Calculated properties

As3 Mo1 Nb1 in C2/m, no. 12, neutral As vacancy defect (VAs) (next to 3 Mo and 1 Nb), 30-atom cell | DFT (r2SCAN) | average DOS within approximately ±0.4 eV of the Fermi level 0.476 states/eV per atom